Computed values

HSE06-D3(BJ)//r²SCAN+rVV10 run on bixbyite-structure In2O3(111) surface hydroxylated with 3.4 bridge-bonded OH per nm², reaction OH* + CF3COOH → O2CCF3* + H2O (surface group's replacement), 1.78 nm² surface cell (remark: not checked against measurements; the product isn't quite the equation's) finished: ΔE_rxn from the separated reactants to the separated products = -1.04 eV, reaction energy excluding product desorption (separated reactants to adsorbed products) = -1.94 eV, desorption energy E_des (gaseous product) = 0.90 eV
r2SCAN run on amorphous In-Zn oxide (In:Zn = 1:2), O atom (bonded to 1 In and 3 Zn; 3.47 Å from the defect) at interstitial H (charge +1; as a hydroxyl; nearest metals Zn at 2.4 Å, Zn at 2.6 Å, Zn at 2.6 Å, Zn at 2.6 Å and Zn at 2.7 Å) (remark: not checked against measurements; a learned potential made the glass; the structure isn't a minimum in HSE06; without the cell's charged background, about 0.2 eV higher per unit of positive charge; with the core hole its sign may differ) finished: initial-state O 1s binding energy relative to the average for oxygen in the defect-free film = 0.22 eV, defect-induced initial-state shift in the O 1s binding energy of the same atom = -0.01 eV
a collision-limit estimate on PBE0-D3(BJ) run on the gas-phase reaction Hf(NMe2)3(hmds) → Hf(NMe2)3 + hmds, hmds: bis(trimethylsilyl)amido (remark: not checked against measurements) finished: log₁₀ of the upper-bound high-pressure-limit rate coefficient in s⁻¹ at 200 °C = -30.2, log₁₀ of the upper-bound high-pressure-limit rate coefficient in s⁻¹ at 300 °C = -21.2, log₁₀ of the upper-bound high-pressure-limit rate coefficient in s⁻¹ at 400 °C = -14.9
non-spin-polarized r²SCAN+rVV10//rev-vdW-DF2 in VASP run on the reaction SiH3CH2CHCH2* → SiH2CH2CHCH2* + H* on CoSi2(111) (remark: the same calculation in rev-vdW-DF2 missed its lab check; these minima needn't be the lowest) finished: Ea (forward, from the last local minimum before the TS) = 0.173 eV, reverse barrier from the local minimum just after the transition state = 0.905 eV
LAK on r²SCAN geometries run on amorphous In-Ga-O with In:Ga = 2:1, O atom (bonded to 4 In; 3.19 Å from the defect) at an O vacancy holding two H (charge 0; as two H on metals; the missing O was bonded to 4 In; nearest metals In at 2.1 Å, In at 2.2 Å, In at 2.6 Å, In at 2.6 Å and In at 3.5 Å) (remark: such values missed their lab check; a learned potential made the glass) finished: ¹⁷O quadrupolar coupling constant C_Q = 2.57 MHz
RPBE//rev-vdW-DF2 run on breakdown of CH2CCH already adsorbed on ruthenium (0001) into CH2C* and CH* finished: barrier height from the adsorbed reactant to the transition state = 0.77 eV
a collision-limit estimate on ωB97M(2)//PBE0-D3(BJ) run on gas-phase reaction Zr(NMe2)3 → Zr(NMe2)2 + NMe2 (remark: not checked against measurements; a ground state's spin is unsure) finished: log₁₀ of the upper-bound high-pressure-limit rate coefficient in s⁻¹ at 200 °C = -23.4, log₁₀ of the upper-bound high-pressure-limit rate coefficient in s⁻¹ at 300 °C = -16.0, log₁₀ of the upper-bound high-pressure-limit rate coefficient in s⁻¹ at 400 °C = -10.8
optB88-vdW//rev-vdW-DF2 run on reaction Ru(EtCp)* → Ru(cyclo[C(CHCH3)CHCHCHCH])* + H* on Ru/Si-terminated CsCl-type RuSi(110) (remark: this method puts whole depositions too far uphill) finished: reaction energy for separately adsorbed reactants and products = 0.59 eV